Simulation summary

| Formula | Space group | Case | Method | Remark | Surface energy per unit area [J/m^2] |
|---|---|---|---|---|---|
| TiIrPdCu | F-43m, #216 | (110)-oriented surface, thickness t = 10.7 Å | HSE12s | doubtful: it includes the strain energy of another functional's geometry | 2.06 |
| LaIrNi2 | R3m, #160 | (11-20)-oriented surface, thickness t = 4.2 Å | DFT (LDA) | doubtful: it includes the strain energy of another functional's geometry | 1.92 |
| ScHf4N4 | I4/m | (001) surface, 6.7 Å film | BLYP | doubtful: it includes the strain energy of another functional's geometry | 1.17 |
| TlCuF3 | I4/mcm, #140 | (100)-oriented surface, thickness t = 8.9 Å | DFT (LDA) | doubtful: it includes the strain energy of another functional's geometry | 0.44 |
| AuSn5Sb4 | I4/mmm | (100) surface, 4.2 Å film | hybrid DFT (HSE06) | doubtful: it includes the strain energy of another functional's geometry | 0.28 |
| geikielite (MgTiO3) | R-3 | (10-11) surface, 4.2 Å film | rigid-ion Morse (force field) | doubtful | 1.12 |
| HgAsP | P3m1, #156 | (11-20)-oriented surface, thickness t = 7.0 Å | DFT (PBEsol) | - | 0.39 |
| LuPb2 | I4/mmm, #139 | (001)-oriented surface, thickness t = 11.0 Å | DFT (r2SCAN) | - | 0.36 |